Simulation summary

Compound, Symmetry, System, Method, Remark, Result
Zn2Sn2Se3Te, P4mm, -, DFT-PBEsol, -, density of electronic states g(E) within roughly 0.2 eV on either side of the Fermi level 0.192 states/eV per atom
FeSbP, Pmn2₁, -, SevenNet-l3i5 (machine-learned potential), without LO-TO splitting, highest-frequency Γ mode without LO–TO splitting 406 cm-1
Rh₆CuNiGa₈, I4/mmm, -, N12, -, density of electronic states g(E) within roughly 0.4 eV on either side of the Fermi level 0.382 states/eV per atom
PbSn₅Se₆, C2/m, -, DFT-PBEsol, -, length of lattice vector a 7.317 Å; lattice parameter b 12.67 Å; length of lattice vector c 7.320 Å; mass per unit volume 6.617 g/cc; mean nearest-neighbour distance 2.964 Å; β (conventional cell) 109.5 °
stannic oxide (SnO₂), -, atomically thin sheet, DFT-r2SCAN, -, E_vac − E_VBM 8.73 eV
Ba₂NiO₃F, P4/nmm, -, DFT-PBEsol, -, computed bandgap energy 0.00 eV
ordered Hf₀.₅Zr₀.₅Fe₂, F-43m, -, r2SCAN+rVV10, -, atomic volume 14.5 Å^3/atom
InAs₄Al₂N₇, R3m, -, DFT-PBEsol, -, density of electronic states g(E) within roughly 0.4 eV on either side of the Fermi level 0.207 states/eV per atom
CaLaBiZrO₆, R3, on the lattice of SrLaBiZrO6, DFT-HSE06, -, lowest photon energy hν with α ≥ 10 μm⁻¹ 5.284 eV; R at 589 nm 11.45 %; n at 589 nm 2.023; absorption index k at 589 nm 0.000; n at 193 nm 2.716; absorption index k at 193 nm 0.605
PtCo3Ga4, R3, -, DFT-PBEsol, -, atomic volume 12.7 Å^3/atom
Ti₃VO₈, Immm, on the lattice of HfTi3O8, DFT-PBEsol, -, density of electronic states g(E) within roughly 0.4 eV on either side of the Fermi level 0.308 states/eV per atom; spin polarisation of the electronic states near the Fermi level 86.88 %; max. atomic spin moment m_s 0.773 μB
ordered Hf₀.₅Ti₀.₅MoO₅, P-1, +2.4% uniaxial strain along [001], DFT-r2SCAN, -, maximum distance from Hf to its first-shell neighbors 2.128 Å; average strain perpendicular to the loading direction -0.447 %
Co3PdNi4, Pmm2, -, DFT-HSE06, -, computed bandgap energy 0.00 eV
Ca₂LaPt₂PdGa₃, Amm2, -, DFT-PBEsol, without LO-TO splitting, highest-frequency Γ mode without LO–TO splitting 228 cm-1
HfZrTiSe₆, P312, "+1.5% biaxial strain in the (0001) plane, other dimensions held", vdW-DF-cx, -, computed bandgap energy 0.25 eV
Ta₄Nb₇, P-1, -1% biaxial strain in the (001) plane, PET-MAD-S 1.6 (machine-learned potential), -, strain-induced change in total energy 1.154 meV/atom; avg. in-plane stress (+ = tension) -0.999 GPa
W₅Mo₄Fe, P4/mmm, -, DFT-r2SCAN, -, atomic volume 15.4 Å^3/atom
Ba₂PtO₂F₂, I4/mmm, -, DFT-PBEsol, -, atomic volume 16.9 Å^3/atom
CoMgIn₃, Pm-3m, -, OFR2, -, computed bandgap energy 0.00 eV
Sc4ZrS, C2/c, -, DFT-PBEsol, -, atomic volume 22.0 Å^3/atom
Zr2TiCo3Cu6, Fmmm, -, DFT-PBEsol, -, density of electronic states g(E) within roughly 0.4 eV on either side of the Fermi level 0.385 states/eV per atom
C2H6IN, Pbca, -, optB88-vdW, -, atomic volume 12.1 Å^3/atom
C₁₀H₂I₂O₂S₂, C2/c, -, r2SCAN+rVV10, -, m_h* (harmonic average over directions) 1.727 mₑ
TiPt₂SSe₅, P3m1, +1% biaxial strain in the (0001) plane, rev-vdW-DF2, -, computed bandgap energy 0.00 eV